DFT results

Mg2B (P-3m1) was studied in HSE06, where its elastic constant C33 equals 120.9 GPa, its elastic constant C44 equals 24.95 GPa, its Poisson's ratio (Hill average) equals 0.226, its longitudinal speed of sound in a polycrystal equals 7.939 km/s, its transverse speed of sound in a polycrystal equals 4.722 km/s and its elastic Debye temperature equals 620.1 K. Within PBEsol, LaAu₄ZnIn (I4̄m2, #119) is found to have an elastic constant C33 of 191.1 GPa, an elastic constant C44 of 22.76 GPa, a Poisson's ratio (Hill average) of 0.374, a longitudinal speed of sound in a polycrystal of 3.418 km/s, a transverse speed of sound in a polycrystal of 1.532 km/s and an elastic Debye temperature of 191.2 K. Within PBEsol, ordered Ti₀.₂Zr₀.₈ (I4/m, #87) is found to have an elastic constant C33 of 116.8 GPa, an elastic constant C44 of 52.54 GPa, a Drude plasma energy (mean over directions) of 4.821 eV, a Drude plasma energy (in the basal plane) of 4.837 eV, a Drude plasma energy (along c) of 4.788 eV and a resistivity times mean free path, ρλ (mean over directions) of 8.173 10⁻¹⁶ Ω m². Within PBEsol, LaCu₂GeSi (I4mm, #107) is found to have an elastic constant C33 of 171.2 GPa, an elastic constant C44 of 80.66 GPa, a Poisson's ratio (Hill average) of 0.254, a longitudinal speed of sound in a polycrystal of 5.309 km/s, a transverse speed of sound in a polycrystal of 3.048 km/s and an elastic Debye temperature of 391.6 K. Li3ScAs2 (P-3m1) was studied in PBEsol, where its elastic constant C33 equals 116.2 GPa, its elastic constant C44 equals 51.81 GPa, its Poisson's ratio (Hill average) equals 0.177, its longitudinal speed of sound in a polycrystal equals 5.753 km/s, its transverse speed of sound in a polycrystal equals 3.604 km/s and its elastic Debye temperature equals 473.6 K. LaPdNiP₂ (I4̄m2, #119) was studied in PBEsol, where its elastic constant C33 equals 214.5 GPa, its elastic constant C44 equals 86.16 GPa, its Drude plasma energy (mean over directions) equals 4.022 eV, its Drude plasma energy (in the basal plane) equals 3.770 eV, its Drude plasma energy (along c) equals 4.483 eV and its resistivity times mean free path, ρλ (mean over directions) equals 16.15 10⁻¹⁶ Ω m². Within PBEsol, ScCdPt2In2 (P-4m2) is found to have an elastic constant C33 of 136.4 GPa, an elastic constant C44 of 8.42 GPa, a Poisson's ratio (Hill average) of 0.424, a longitudinal speed of sound in a polycrystal of 3.539 km/s, a transverse speed of sound in a polycrystal of 1.286 km/s and an elastic Debye temperature of 156.6 K. Within HSE06, CsAg₂YCl₆ (R3̄, #148) is found to have an elastic constant C33 of 18.59 GPa, an elastic constant C44 of 3.57 GPa, a Poisson's ratio (Hill average) of 0.350, a longitudinal speed of sound in a polycrystal of 2.503 km/s, a transverse speed of sound in a polycrystal of 1.203 km/s and an elastic Debye temperature of 123.8 K.